First-principles data

formula	space group	case	theory	remark	result
zircon-type AsO4Y	I41/amd	He at an interstitial site	r2SCAN meta-GGA	in a cell of 12 atoms	binding energy of an extra helium atom to the host lattice -1.04 eV; volume occupied by a single inserted He atom 2.8 Å3
AlCTa3	Cmcm	He at an interstitial site	r2SCAN meta-GGA	-	binding energy of an extra helium atom to the host lattice -4.26 eV; volume occupied by a single inserted He atom 4.6 Å3; change in total magnetic moment of the cell on adding one He atom 0.00 μB
Pd2Te	Pnma	He at an interstitial site	r2SCAN meta-GGA	with one Pd atom pushed out of its site, with the framework broken	binding energy of an extra helium atom to the host lattice -1.18 eV
C2Ta2Ti	C2/c	He at an interstitial site	r2SCAN meta-GGA	-	binding energy of an extra helium atom to the host lattice -3.14 eV; volume occupied by a single inserted He atom 5.2 Å3; change in total magnetic moment of the cell on adding one He atom 0.00 μB
C5Hf6	C2/m	He at an interstitial site	r2SCAN meta-GGA	-	binding energy of an extra helium atom to the host lattice -2.80 eV; volume occupied by a single inserted He atom 4.2 Å3; change in total magnetic moment of the cell on adding one He atom 0.00 μB
α-Co	P63/mmc	He at an interstitial site	r2SCAN meta-GGA	-	binding energy of an extra helium atom to the host lattice -4.40 eV; volume occupied by a single inserted He atom 11.8 Å3; change in total magnetic moment of the cell on adding one He atom 2.19 μB
CrB-type SiY	-	He at an interstitial site	r2SCAN meta-GGA	-	binding energy of an extra helium atom to the host lattice -1.79 eV; volume occupied by a single inserted He atom 4.5 Å3; change in total magnetic moment of the cell on adding one He atom 0.00 μB
beta-Gd2Mo3O12	P-421m	He at an interstitial site	r2SCAN meta-GGA	-	binding energy of an extra helium atom to the host lattice 0.00 eV; volume occupied by a single inserted He atom 0.4 Å3; change in total magnetic moment of the cell on adding one He atom 0.00 μB
S7Sc5	C2/m	He at an interstitial site	r2SCAN meta-GGA	in a cell of 24 atoms	binding energy of an extra helium atom to the host lattice -1.12 eV; volume occupied by a single inserted He atom 6.3 Å3
Si3V5	I4/mcm	He at an interstitial site	r2SCAN meta-GGA	in a cell of 16 atoms	binding energy of an extra helium atom to the host lattice -3.86 eV; volume occupied by a single inserted He atom 5.8 Å3
BaMg8Al4	I4/mmm	interstitial He	r2SCAN meta-GGA	-	binding energy of an extra helium atom to the host lattice -1.66 eV; volume occupied by a single inserted He atom 11.6 Å3; change in total magnetic moment of the cell on adding one He atom 0.00 μB
SiZr2	I4/mcm	He at an interstitial site	r2SCAN meta-GGA	-	binding energy of an extra helium atom to the host lattice -2.32 eV; volume occupied by a single inserted He atom 4.6 Å3; change in total magnetic moment of the cell on adding one He atom 0.00 μB